DFT results

| Compound | Space group | System | Functional | Remark | Result |
|---|---|---|---|---|---|
| Si(100)-(2×1) slab fully Br-capped at the dimers, one Br per dimer atom | - | etch step Br2(g) → Br (near the surface, with no covalent bond to it) + Br (on its neighbour Si), with none of the surface's bonds parted, where Br isn't free, but shares its unpaired electron with Br, 2.9 Å away (the first reaction of Br2 near the Si-Si back bond of (*Si)2(*SiBr)SiBr), 1.18 nm² supercell | HSE06-D3(BJ)//r2SCAN+rVV10 | not checked against measurements | E_ads before reaction (negative = bound) -0.28 eV |
| amorphous indium gallium zinc oxide with an atomic ratio of In:Ga:Zn = 1:1:2 | - | O atom (bonded to 1 In, 1 Ga and 1 Zn at 1.83 to 2.10 Å), defect-free quenched configuration #2 | r2SCAN with semicore states | such values missed their lab check; a learned potential made the glass; the sign means little, as η is near 1 | ¹⁷O quadrupole coupling constant (C_Q) -3.80 MHz |
| gaseous Ti(CH2SiMe3)Cl3 | - | name: trichloro(trimethylsilylmethyl)titanium | r2SCAN-D4//ωB97X-D3(BJ) | not checked against measurements; the ion is at best metastable | adiabatic ionisation potential (AIP) 8.80 eV |
| a-InGaZnO (In:Ga:Zn = 3:1:1) with one O atom replaced by F | - | at an O position whose bonds to In were 2.12, 2.24, 2.34 and 2.37 Å long before the defect was created | HSE06 hybrid DFT | a learned potential made the glass; not checked against measurements; one site in one model; a lower form of another sort isn't counted | V_O filling energy per ½F2 (charge 0 vacant, +1 occupied, εF at the CBM, negative if energy is released) -4.56 eV; V_O filling energy per ½F2 (charge +2 vacant, +1 occupied, εF at the CBM, negative if energy is released) -3.56 eV |
| sinoite (disilicon dinitride oxide) | - | interstitial H atom (H(i)), charge +1, C1 symmetry, local vibrational mode: the only one, mainly a stretch of N-H | r2SCAN meta-GGA | - | anharmonic fundamental wavenumber without mode coupling 3109 1/cm; anharmonic wavenumber of the first overtone 6070 1/cm; anharmonic fundamental frequency with H replaced by D 2298 1/cm; anharmonic H/D frequency ratio 1.353; relative anharmonic shift from the harmonic wavenumber -4.5 % |
| wurtzite ZnO with Cd on 41.7% of the cation sites | - | stress-free, one quasi-random Zn28Cd20O48 cell | r2SCAN+rVV10 | the gap is narrow, which makes responses unsure | average Born dynamical charge of Zn transverse to the c axis 2.18 e; Z*33(Zn), mean, with axis 3 along c 2.20 e; average Born dynamical charge of Cd transverse to the c axis 2.26 e; Z*33(Cd), mean, with axis 3 along c 2.28 e; average Born dynamical charge of O transverse to the c axis -2.21 e; Z*33(O), mean, with axis 3 along c -2.23 e |
| aqueous cleavage of the Si-N bond of Si(NH2)2(OH)-NHSiH3 (a cluster model of silicon nitride) by H2O2 (keeping its O-O bond) | - | 3 added explicit waters, c(etchant) = 1 mol/L, along the associative path | PBE0-D3(BJ)/SMD//B3LYP-D4 | this method missed its lab check; in ωB97M-V/SMD it lies below a neighboring minimum, so is no barrier from that side | ΔG(separated reactants → TS2) at 25 °C (H transfer) 14.6 kJ mol⁻¹ |
| free-standing HfO2 slab (parent phase: polar orthorhombic Pca21, orientation: (001), cation layers: 6) | - | polar axis: c, cell: 1x2 (52 Å²), adsorbates: OH⁻ (positive face) and H⁺ (negative face), pairs per cell: 3 | r2SCAN on r2SCAN+rVV10 geometries | not checked against measurements; includes the effect of the field from its faces' net charge | surface excess energy per unit area relative to the parent crystal and gaseous H2O at 0 K, averaged over both sides 0.862 J/m2; formation energy relative to monoclinic P21/c bulk and gas-phase H2O at 0 K 296.7 meV per cation |
| Si0.5Ge0.5(100)-(2×1) with its dimer atoms each bearing one F | - | etch step (*Ge)2(*SiF)GeF + HF(g) → (*Ge)2GeF2 + *SiHF (HF breaking the Ge-Si dimer bond), 1.22 nm² supercell | ωB97M-V//r2SCAN+rVV10 | not checked against measurements; one random arrangement of the alloy | E_ads before reaction (negative = bound) -0.43 eV; reaction energy from the separated reactants to the product -0.93 eV |
| α-cristobalite SiO2(101) with 4.9 single silanols per nm² | - | C atom (in C4H8O; bonded to 3 H and C) of reacted butanal (turned into C4H9O2 (with OH from the slab, on Si)), coverage 0.61 per nm² | r2SCAN ΔSCF on r2SCAN+rVV10 geometries | not checked against measurements; other products may be lower | core-level C 1s binding-energy shift (relative to C bonded to 3 H and C in gaseous butanal) -0.66 eV; initial-state part of the C 1s shift (relative to C bonded to 3 H and C in gaseous butanal) -0.03 eV; final-state (screening) part of the C 1s shift (relative to C bonded to 3 H and C in gaseous butanal) -0.63 eV |
| I atom transfer from adsorbed SiI3N(CH3)2 to the Si-terminated Mo3Si(110) surface, leaving SiI2N(CH3)2* | - | - | optB88-vdW//rev-vdW-DF2 | the same calculation in rev-vdW-DF2 missed its lab check; an adsorbate has partly split; DFT didn't follow the whole path | intrinsic activation energy of the surface step, from the adsorbed reactant 0.38 eV |
| elementary step N2H4* + O* → NH2NH* + OH* on Ru(0001) | - | - | optB88-vdW//rev-vdW-DF2 | the same calculation in rev-vdW-DF2 missed its lab check | reaction barrier referenced to the separately adsorbed reactants 0.59 eV |
| the gas-phase reaction Ga(NHMe)3 → GaH(NHMe)2 + HN=CH2 | - | - | ωB97M-V//PBE0-D3(BJ) in PySCF | not checked against measurements | reaction enthalpy ΔHr at T = 298 K 124.6 kJ mol⁻¹ |
| β-Si3N4(0001) with 6.0 OH and 6.0 NH per nm² | - | ordered monolayer of the silanetriol C6H8O3Si (O-H* + R-Si(OH)3 → O-Si(OH)2R* + H2O, R = phenyl) | r2SCAN+rVV10 on rev-vdW-DF2 geometries | this kind of calculation missed its lab check; the silanes aren't cross-linked | preferred areal density based on per-molecule energy (2 versus 4) 2.00 molecules/nm² |
| MgO(100)-supported Ru_2 cluster (bare support) | - | prior to any reaction with the substrate | r2SCAN+rVV10 | this method missed its lab check | energy of the heaped or upright form less the flat-lying form 1.05 eV |
| N2 adsorbed at the fluorinated (0001) face of α-Al2O3, 15.3 bridging F per square nanometre | - | molecular adsorption, coverage 0.73 nm⁻² | r2SCAN+rVV10 | - | Bader charge on the adsorbate (net, positive for electron loss) 0.00 e; change in vacuum level on adsorption 0.00 eV |
| wurtzite-structure AlN with 16.7% of its cation sites occupied by Y | - | (0001) monodomain film, in-plane biaxial strain -1%, a single quasi-random Al40Y8N48 configuration | DFT-LDA | not checked against measurements | 33 component of the piezoelectric stress tensor e 1.75 C/m²; 31 component of the piezoelectric stress tensor e -0.85 C/m²; 15 component of the piezoelectric stress tensor e -0.52 C/m²; e31,eff of a substrate-clamped thin film -1.60 C/m² |
| metallic rhodium | No. 225 | suspended (110)-oriented film, 0.67 nm in thickness,, 5 atomic layers thick, top surface covered by an ordered oxygen overlayer at 9.8 atoms nm⁻² | r2SCAN meta-GGA | magnetic here, unlike the bulk, perhaps spuriously | adsorption height of O relative to the highest film atom 0.61 Å; d_min(O_ads–Rh) 1.98 Å |
| clean amorphous InGaZnO4 surface | - | surface Zn atom (bonded to 3 O, and to Cl of the adsorbate; 1.7 Å below the adsorbate-free surface's top heavy atom) beside reacted SiHCl3 (split into Cl2HSi (on O and Zn) and Cl (on Ga)), surface coverage 0.86 nm⁻² | r2SCAN ΔSCF on r2SCAN+rVV10 geometries | its lab check passed, but had no case like this; one small patch, and a learned potential made the glass; its calibration, in a metal, may not carry over; other products may be lower | Zn 2p3/2 core-electron binding energy (CEBE) from the adsorbate-free substrate's vacuum level on a scale anchored to one measured line 1027.63 eV |
| zinc blende gallium monophosphide | - | Si dopant on a P site (Si(P)) | DD-RSH-CAM | - | shortest Si–Ga bond length, q = 0 2.35 Å; Si dopant offset from the lattice site at q = 0 0.03 Å |
| Al0.25Ga0.75N(000-1):H | - | reaction Mg(C5H5)2(g) + H* → MgC5H5* + C5H6(g) (exchange with a surface group; the molecule's C atom bonds to the surface group's H atom, and the rest of the molecule stays on the surface) at a surface N atom, H coverage of 3/4 monolayer, surface supercell of 1.04 nm² | transition-state theory on r2SCAN+rVV10 | not checked against measurements; crowded by its periodic images; one random arrangement of the alloy | log10 of the rate constant in s⁻¹ from an intermediate at 700 °C 5.4; log10 of the rate constant in s⁻¹ from an intermediate at 900 °C 6.6; log10 of the rate constant in s⁻¹ from an intermediate at 1100 °C 7.5 |
| the gas-phase dissociation WCp2H⁺ → WCp2 + H⁺ | - | - | ωB97M-V//ωB97X-D3(BJ) | not checked against measurements | fragmentation energy at 0 K 10.58 eV |
| bare rutile TiO2(110) | - | ordered monolayer of the thiol C4H10S (R-SH → RS* + H*, R = butyl, H* on a surface anion) | optB88-vdW on rev-vdW-DF2 geometries | this kind of calculation missed its lab check; sensitive to the slab's thickness; at one density or more, not every molecule is bonded to the surface; at one density or more, protons moved, so the layer isn't quite the equation's product | SAM packing density with the lowest energy per adsorbate (2.61 vs 3.49 vs 5.23) 3.49 molecules/nm² |
| non-bridging O bonded to one Al near the a-Al2O3/1L MoS2 interface | - | 0.3 Å deep in a-Al2O3, measured from interface 2 | HISS | one site in one model; shallow levels aren't counted; a nearby site is lower; a lower state of another sort isn't counted; includes a wider rearrangement of the stack | charge state of lowest formation energy for EF at the MoS2 monolayer VBM 1 e; charge state with the lowest formation energy for EF at the CBM of ML MoS2 -1 e |
| amorphous indium gallium zinc oxide with an atomic ratio of In:Ga:Zn = 1:2:1 | - | Ga atom (neighbours O at 1.84, 1.85 and 1.88 Å; H at 1.56 Å; nearest metal Ga at 3.09 Å; 1.56 Å from the defect) at an O vacancy holding one H (charge -1; as H on metal; the missing O was bonded to 1 In, 1 Ga and 1 Zn; nearest metals Ga at 1.7 Å, In at 2.1 Å, Zn at 2.5 Å, Ga at 2.9 Å and Ga at 3.1 Å) | r2SCAN ΔSCF | not checked against measurements; a learned potential made the glass; it may ionize in a larger cell; metals trap two of the electrons, and in HSE06 such forms are almost never as stable as charge +1; without the cell's charged background, about 0.2 eV higher per unit of positive charge | core-electron binding energy shift ΔCEBE of Ga 2p from the Ga mean in the defect-free film -0.31 eV |
| the aqueous cleavage of the Nb-N bond of NbO(OH)2-NHNbO(OH)2 (a cluster model of the oxidised surface of a nitride of Nb) by water | - | 3 further explicit waters, in pure water, hydrolysis | PBE0-D3(BJ)/SMD//B3LYP-D4 | this method missed its lab check; includes the metal's uptake of water; the metal may hold too few waters; forms with a further bridge, which can be much lower, were left out | ΔG(separated reactants → reactant complex) at 25 °C -51.1 kJ mol⁻¹; free energy barrier to Nb–N bond breaking measured from the isolated reactants at 25 °C -24.1 kJ mol⁻¹; relative free energy of the product complex (PC) at 25 °C, with the sum of the isolated reactants set to zero -96.2 kJ mol⁻¹ |
| molybdenum | No. 229 | suspended (111)-oriented film, 1.37 nm in thickness,, 15 ML, T = 300 K, I ∥ [1-21] | PBEsol + non-self-consistent spin-orbit coupling on rescaled r2SCAN geometries | not checked against measurements | Sharvin conductance per unit width 8.83 G₀/nm; ballistic conductance normalised to cross-sectional area 0.505 ×10¹⁵ S/m²; area-normalized ballistic conductance relative to bulk 0.399; conductivity normalised by its bulk value at the same constant τ 0.134 |
| solid Cu4(C3F5O2)4 (C3F5O2 has SMILES O=C([O-])C(F)(F)C(F)(F)F) | - | molecular crystal, SG P-1, 2 f.u./primitive cell, disordered structure treated as ordered | rev-vdW-DF2 | this method missed its lab check on differences between like compounds; melting and decomposition are ignored; this method overstates metal-organics' vapor pressures, on average over tenfold; the crystal's bond lengths may be wrong, to judge by measurements; a very soft mode may overstate the entropy and pressure; this functional's sublimation energies depend on the pseudopotentials | log10 vapour pressure (Pa) at 25 °C -4.9; log10 vapour pressure (Pa) at 100 °C 0.2; log10 vapour pressure (Pa) at 150 °C 2.6; log10 vapour pressure (Pa) at 200 °C 4.5; T_sub(P_vap = 1 Torr) 412 K |
| K4Au7Ge2 | R-3m | r2SCAN structure | HSE06 + Boltzmann transport with a constant mean free path | the same calculation in r2SCAN missed its lab check | apparent carrier density 1/(e·abs(⟨RH⟩)) at 295 K 0.493 ×10²² cm⁻³; Hall-effect mobility at 295 K per nm of carrier mean free path 2.76 cm²/Vs |
| free-standing Hf0.5Zr0.5O2 slab (parent phase: polar orthorhombic Pca21, orientation: (001), cation layers: 6) | - | polar c axis, alternating Hf and Zr planes, 4 H2O adsorbed on each surface per 26 Å² cell, surfaces labeled by the as-cut polarization | r2SCAN+rVV10 | not checked against measurements; the film left that phase as it relaxed, and what it became depends on the search | excess stress per surface in the direction of the 5.04 Å cell edge (positive values tensile) -6.36 N/m; surface excess stress per side of the slab, at right angles to the 5.04 Å cell axis (negative if compressive) -6.89 N/m; absolute off-diagonal in-plane component of the excess stress tensor per face, with one axis along the 5.04 Å cell edge 0.06 N/m |
| amorphous Ga2O3 | - | Ga atom (neighbours O at 1.76, 1.85 and 1.90 Å; H at 1.56 Å; nearest metal Ga at 3.09 Å; 1.56 Å from the defect) at an O vacancy holding one H (charge +1; as H on metal; the missing O was bonded to 4 Ga; nearest metals Ga at 1.8 Å, Ga at 2.1 Å, Ga at 2.2 Å, Ga at 2.3 Å and Ga at 3.4 Å) | r2SCAN meta-GGA | not checked against measurements; a learned potential made the glass; without the cell's charged background, about 0.2 eV higher per unit of positive charge; with the core hole its sign may differ | Ga 1s binding energy shift without final-state effects, relative to the Ga average in the defect-free film 0.14 eV; Ga 1s BE shift (initial state only, same atom, defective minus pristine) 0.22 eV |
| SiHCl3* → SiHCl2* + Cl* on Ir(111) | - | - | optB88-vdW//rev-vdW-DF2 | not checked against measurements | ΔE of reaction with adsorbates at infinite separation -1.21 eV |